| Formula | System | Functional | Remark | Arrhenius desorption activation energy of the intact molecule at 250 °C [eV] | log10 of the molecular desorption rate constant in s⁻¹ at 150 °C | log10 of the molecular desorption rate constant in s⁻¹ at 250 °C | log10 of the molecular desorption rate constant in s⁻¹ at 350 °C |
|---|---|---|---|---|---|---|---|
| amorphous TiO2 with 4.1 OH per nm² | tetrakis(dimethylamido)hafnium adsorbed on a full inhibitor layer of bis(dimethylamino)dimethylsilane (bound by SiMe2(NMe2)2 + H* → SiC4H12N* + C2H7N; 2.0 per nm²), less one molecule per cell,, 1.46 nm² cell | transition-state theory on rev-vdW-DF2//r2SCAN+rVV10 | not checked against measurements; one patch of a glass that a learned potential made; with estimated vibrations | 1.51 | 4.9 | 8.4 | 10.7 |
| hydroxylated m-ZrO<sub>2</sub>(-111) surface (4.5 bridging OH/nm²) | tricarbonyl(trimethylenemethane)ruthenium adsorbed on a full inhibitor layer of butanal (bound by butanal + H* → C4H9O*; 3.0 per nm²), less one molecule per cell,, supercell area of 1.33 nm² | transition-state theory on ωB97M-V//r2SCAN+rVV10 | not checked against measurements; with estimated vibrations | 1.02 | 6.1 | 8.4 | 10.0 |